First-principles data

[transition-state theory on HSE06-D3(BJ)//r2SCAN+rVV10] amorphous SiO₂ film surface with an areal OH density of 4.1/nm², H2O adsorbed on a full inhibitor layer of 2,2,6,6-tetramethyl-3,5-heptanedione (enol) (bound by Hthd + OH* → C11H19O2* + H2O; 1.4 per nm²), 1.45 nm² cell, gas at 10 Pa (remark: r2SCAN+rVV10 missed its lab check on layers' densities and losses; one patch of a glass that a learned potential made; the reference surface relaxed to a lower form; the slab has a lower form): log10 of the equilibrium fractional coverage by the intact molecule, ignoring reactions (250 °C) = -8.2
[transition-state theory on optB88-vdW//r2SCAN+rVV10] clean Mo(110) surface, Mo(CO)6 adsorbed on a full inhibitor layer of aniline (bound by aniline → C6H6N* + ½ H2; 2.6 per nm²), less one molecule per cell,, 1.54 nm² cell, gas at 10 Pa (remark: not checked against measurements; with estimated vibrations): log10 of the equilibrium fractional coverage by the intact molecule, ignoring reactions (250 °C) = -9.0
[transition-state theory on HSE06-D3(BJ)//r2SCAN+rVV10] amorphous Ta₂O₅ film surface with an areal OH density of 4.7/nm², bis(ethylcyclopentadienyl)ruthenium adsorbed on a full inhibitor layer of acetic acid (bound by AcOH + OH* → C2H3O2* + H2O; 3.9 per nm²), less one molecule per cell,, 1.27 nm² cell, gas at 10 Pa (remark: not checked against measurements; one patch of a glass that a learned potential made; the slab has a lower form; with estimated vibrations): log10 of the equilibrium fractional coverage by the intact molecule, ignoring reactions (250 °C) = -0.2
[transition-state theory on rev-vdW-DF2//r2SCAN+rVV10] amorphous Si₃N₄ film surface with NH₂ and NH site densities of 4.3 and 4.3 nm⁻², respectively, (diisopropylamino)silane adsorbed, 1.16 nm² cell, gas at 10 Pa (remark: not checked against measurements; one patch of a glass that a learned potential made; the slab has a lower form): log10 of the equilibrium fractional coverage by the intact molecule, ignoring reactions (250 °C) = -8.8
[transition-state theory on optB88-vdW//r2SCAN+rVV10] model ruthenium native oxide, disordered RuO₂ on Ru(0001), OH density 3.8 per nm², HfCl4 adsorbed on a full inhibitor layer of bis(dimethylamino)dimethylsilane (bound by SiMe2(NMe2)2 + H* → SiC4H12N* + C2H7N; 1.9 per nm²), less one molecule per cell,, 1.57 nm² cell, gas at 10 Pa (remark: not checked against measurements; its electronic state is in doubt; one patch of a glass that a learned potential made; with estimated vibrations): log10 of the equilibrium fractional coverage by the intact molecule, ignoring reactions (250 °C) = 0.0
[transition-state theory on HSE06-D3(BJ)//r2SCAN+rVV10] amorphous HfO₂ film surface with an areal OH density of 6.7/nm², methoxo(methyl)bis(methylcyclopentadienyl)hafnium adsorbed on a full inhibitor layer of acetylacetone (enol) (bound by Hacac + OH* → C5H7O2* + H2O; 3.3 per nm²), 1.19 nm² cell, gas at 10 Pa (remark: not checked against measurements; one patch of a glass that a learned potential made; with estimated vibrations): log10 of the equilibrium fractional coverage by the intact molecule, ignoring reactions (250 °C) = -7.9
[transition-state theory on r2SCAN+rVV10] clean Cu(111) surface, (tert-butyl)(dimethylamino)dimethylsilane adsorbed, 0.88 nm² cell, gas at 10 Pa: log10 of the equilibrium fractional coverage by the intact molecule, ignoring reactions (250 °C) = -5.0
[transition-state theory on optB88-vdW//r2SCAN+rVV10] clean W(110) surface, dichlorobis(cyclopentadienyl)hafnium adsorbed on a full inhibitor layer of (dimethylamino)trimethylsilane (bound by SiMe3(NMe2) → SiC5H14N* + ½ H2; 2.0 per nm²), 1.48 nm² cell, gas at 10 Pa (remark: not checked against measurements; with estimated vibrations): log10 of the equilibrium fractional coverage by the intact molecule, ignoring reactions (250 °C) = -7.4
[transition-state theory on r2SCAN+rVV10] clean Ru(0001) surface, benzotriazole adsorbed, 1.01 nm² cell, gas at 10 Pa: log10 of the equilibrium fractional coverage by the intact molecule, ignoring reactions (250 °C) = 0.0
[transition-state theory on optB88-vdW//r2SCAN+rVV10] wurtzite CoO(0001) with 5.7 bridging OH per nm² (a model of cobalt's native oxide), HfCl4 adsorbed, 1.40 nm² cell, gas at 10 Pa (remark: not checked against measurements; includes a rearrangement of the surface; this method nearly closes the oxide's gap): log10 of the equilibrium fractional coverage by the intact molecule, ignoring reactions (250 °C) = 0.0
[transition-state theory on r2SCAN+rVV10] clean (100)-oriented TiN surface, MoOCl4 adsorbed on a full inhibitor layer of acetylacetone (enol) (bound by Hacac → C5H7O2* + ½ H2; 3.4 per nm²), less one molecule per cell,, 1.78 nm² cell, gas at 10 Pa (remark: not checked against measurements; its electronic state is in doubt; with estimated vibrations): log10 of the equilibrium fractional coverage by the intact molecule, ignoring reactions (400 °C) = 0.0
[transition-state theory on HSE06-D3(BJ)//r2SCAN+rVV10] amorphous InGaZnO₄ film surface with an areal OH density of 6.9/nm², butanethiol adsorbed, 1.16 nm² cell, gas at 10 Pa (remark: not checked against measurements; one patch of a glass that a learned potential made; the slab has a lower form): log10 of the equilibrium fractional coverage by the intact molecule, ignoring reactions (250 °C) = -5.2
[transition-state theory on HSE06-D3(BJ)//r2SCAN+rVV10] amorphous Al2O3 with 7.2 OH per nm², pinacolborane adsorbed, 1.11 nm² cell, gas at 10 Pa (remark: not checked against measurements; includes a surface proton's move; one patch of a glass that a learned potential made; the slab has a lower form): log10 of the equilibrium fractional coverage by the intact molecule, ignoring reactions (250 °C) = -1.5
[transition-state theory on optB88-vdW//r2SCAN+rVV10] hydroxylated m-ZrO₂(1̄11) surface (4.5 bridging OH/nm²), tricarbonyl(trimethylenemethane)ruthenium adsorbed on a full inhibitor layer of butanal (bound by butanal + H* → C4H9O*; 3.0 per nm²), less one molecule per cell,, 1.33 nm² cell, gas at 10 Pa (remark: not checked against measurements; with estimated vibrations): log10 of the equilibrium fractional coverage by the intact molecule, ignoring reactions (250 °C) = -3.8
[transition-state theory on r2SCAN+rVV10] clean Co(0001) surface, MoO2Cl2 adsorbed on a full inhibitor layer of ethanol (bound by EtOH → C2H5O* + ½ H2; 5.4 per nm²), 1.47 nm² cell, gas at 10 Pa (remark: not checked against measurements; it binds more strongly between the inhibitors; rates may be too high at low temperature; the adsorbed precursor is ionized, so this holds only at about one per cell; with estimated vibrations): log10 of the equilibrium fractional coverage by the intact molecule, ignoring reactions (400 °C) = -7.2
[transition-state theory on optB88-vdW//r2SCAN+rVV10] clean C54-TiSi₂(001) surface, HfCl4 adsorbed on a full inhibitor layer of pyridine (bound by pyridine → C5H4N* + H*; 3.8 per nm²), 1.57 nm² cell, gas at 10 Pa (remark: not checked against measurements; the slab has a lower form; with estimated vibrations): log10 of the equilibrium fractional coverage by the intact molecule, ignoring reactions (250 °C) = -7.5
[transition-state theory on optB88-vdW//r2SCAN+rVV10] Si(100)-(2×1), with one H on each dimer atom, pyridine adsorbed, 1.18 nm² cell, gas at 10 Pa (remark: not checked against measurements): log10 of the equilibrium fractional coverage by the intact molecule, ignoring reactions (250 °C) = -8.9